Calculated properties

When adsorbed Mo(C6H6)2 on amorphous HfO2 at an OH coverage of 6.7 groups per nm² (0.84 intact molecules per nm²) is calculated with r2SCAN+rVV10 (remark: one small patch, and a learned potential made the glass), the deformation energy of the surface is 0.05 eV, the deformation energy of the adsorbate is 0.03 eV, the interaction energy of the deformed adsorbate and surface is -1.23 eV and the nonlocal dispersion term of the adsorption energy is -0.68 eV. When acetylacetone (enol) adsorbed on bare β-Ga2O3(010) (0.73 intact molecules per nm²) is calculated with r2SCAN+rVV10 (remark: the surface is metastable, as it has a lower form; at best metastable, as a reacted form is lower in r2SCAN+rVV10; a bond of the surface opens), the deformation energy of the surface is 2.94 eV, the deformation energy of the adsorbate is 3.36 eV, the interaction energy of the deformed adsorbate and surface is -8.59 eV and the nonlocal dispersion term of the adsorption energy is -0.49 eV. We ran r2SCAN+rVV10 on MoO2Cl2 adsorbed on bare GaN(10-10) (coverage 1.01 per nm², intact) (remark: partly dissociated, with a bond stretched by over 18%; at best metastable, as a reacted form is lower in r2SCAN+rVV10) and found that its deformation energy of the surface is 1.23 eV, its deformation energy of the adsorbate is 3.06 eV, its interaction energy of the deformed adsorbate and surface is -7.37 eV, its nonlocal dispersion term of the adsorption energy is -0.46 eV, its zero-point energy change on adsorption is 0.03 eV and its highest harmonic wavenumber of the adsorbate is 1025 cm-1. We ran r2SCAN+rVV10 on adsorbed HfI4 on hydroxylated anatase-TiO2(001), 4.7 terminal OH/nm² (0.78 intact molecules per nm²) (remark: the real surface's reconstruction is left out) and found that its deformation energy of the surface is 3.52 eV, its deformation energy of the adsorbate is 2.48 eV, its interaction energy of the deformed adsorbate and surface is -7.60 eV, its nonlocal dispersion term of the adsorption energy is -0.86 eV, its zero-point energy change on adsorption is 0.02 eV and its highest harmonic wavenumber of the adsorbate is 182 cm-1. We ran r2SCAN+rVV10 on SiMe3(OMe) adsorbed on Si0.5Ge0.5(100)-(2×1), with one H on each dimer atom (0.82 intact molecules per nm²) (remark: one random arrangement of the alloy) and found that its deformation energy of the surface is 0.02 eV, its deformation energy of the adsorbate is 0.01 eV, its interaction energy of the deformed adsorbate and surface is -0.41 eV and its nonlocal dispersion term of the adsorption energy is -0.31 eV. When CH3F adsorbed on bare cubic TaN(100), distorted (coverage 0.65 per nm², intact) is calculated with r2SCAN+rVV10 (remark: the thin slab distorts; the surface is metastable, as it has a lower form; at best metastable, as a reacted form is lower in r2SCAN+rVV10), the deformation energy of the surface is 0.03 eV, the deformation energy of the adsorbate is 0.03 eV, the interaction energy of the deformed adsorbate and surface is -0.71 eV, the nonlocal dispersion term of the adsorption energy is -0.20 eV, the zero-point energy change on adsorption is 0.04 eV and the highest harmonic wavenumber of the adsorbate is 3172 cm-1. We ran r2SCAN+rVV10 on SiMe3(NMe2) adsorbed on hydroxylated wurtzite ZnO(0001), with 5.6 bridging OH per nm² (0.92 intact molecules per nm²) (remark: the slab has an unscreened polarization field; a bond of the surface opens) and found that its deformation energy of the surface is 0.71 eV, its deformation energy of the adsorbate is 0.26 eV, its interaction energy of the deformed adsorbate and surface is -1.96 eV and its nonlocal dispersion term of the adsorption energy is -0.62 eV. When the clean Cu(111) surface with adsorbed ethanol (1.14 intact molecules per nm²) is calculated with r2SCAN+rVV10, the deformation energy of the surface is 0.04 eV, the deformation energy of the adsorbate is 0.02 eV, the interaction energy of the deformed adsorbate and surface is -0.71 eV and the nonlocal dispersion term of the adsorption energy is -0.27 eV. When the F adatom on H-terminated Si(110), each top Si atom bearing one H (surface concentration 0.80E14 cm-2) is calculated with r2SCAN+rVV10 (remark: a bond of the surface opens), the deformation energy of the surface is 2.18 eV, the interaction energy of the deformed adsorbate and surface is -5.58 eV, the nonlocal dispersion term of the adsorption energy is -0.03 eV, the zero-point energy change on adsorption is 0.06 eV and the highest harmonic wavenumber of the adsorbate is 828 cm-1. When SiMe3(NHSiMe3) adsorbed on bare Ge(100), with buckled dimers (p(2×2)) (0.78 intact molecules per nm²) is calculated with r2SCAN+rVV10, the deformation energy of the surface is 0.34 eV, the deformation energy of the adsorbate is 0.57 eV, the interaction energy of the deformed adsorbate and surface is -1.74 eV and the nonlocal dispersion term of the adsorption energy is -0.60 eV. When aniline adsorbed on bare RuO2(110) (coverage 0.85 per nm², intact) is calculated with r2SCAN+rVV10 (remark: the slab's magnetism is unchecked; the slab's magnetism is probably much exaggerated), the deformation energy of the surface is 0.17 eV, the deformation energy of the adsorbate is 0.10 eV, the interaction energy of the deformed adsorbate and surface is -2.77 eV and the nonlocal dispersion term of the adsorption energy is -0.62 eV. When CrCp2 adsorbed on α-cristobalite SiO2(101) with 4.9 single silanols per nm² (coverage 0.61 per nm², intact) is calculated with r2SCAN+rVV10, the deformation energy of the surface is 0.15 eV, the deformation energy of the adsorbate is 0.03 eV, the interaction energy of the deformed adsorbate and surface is -0.92 eV and the nonlocal dispersion term of the adsorption energy is -0.40 eV. When HfCp(NMe2)3 adsorbed on bare Co(0001) (0.68 intact molecules per nm²) is calculated with r2SCAN+rVV10, the deformation energy of the surface is 0.75 eV, the deformation energy of the adsorbate is 1.39 eV, the interaction energy of the deformed adsorbate and surface is -4.41 eV and the nonlocal dispersion term of the adsorption energy is -1.36 eV. We ran r2SCAN+rVV10 on 3-hexyne adsorbed on 4H-SiC(0001), with one OH on each top Si atom (1.02 intact molecules per nm²) (remark: an idealized termination) and found that its deformation energy of the surface is 0.03 eV, its deformation energy of the adsorbate is 0.00 eV, its interaction energy of the deformed adsorbate and surface is -0.55 eV and its nonlocal dispersion term of the adsorption energy is -0.35 eV. We ran r2SCAN+rVV10 on acetylacetone (enol) adsorbed on AlN(0001), with NH2 on three in four of the top Al atoms and NH3 on the rest (1.00 intact molecules per nm²) (remark: the slab has an unscreened polarization field) and found that its deformation energy of the surface is 0.02 eV, its deformation energy of the adsorbate is 0.00 eV, its interaction energy of the deformed adsorbate and surface is -0.62 eV and its nonlocal dispersion term of the adsorption energy is -0.36 eV. We ran r2SCAN+rVV10 on HfCp2Me2 adsorbed on Ru(0001), with a full layer of H in fcc hollows (0.99 intact molecules per nm²) and found that its deformation energy of the surface is 0.00 eV, its deformation energy of the adsorbate is 0.00 eV, its interaction energy of the deformed adsorbate and surface is -0.71 eV and its nonlocal dispersion term of the adsorption energy is -0.61 eV.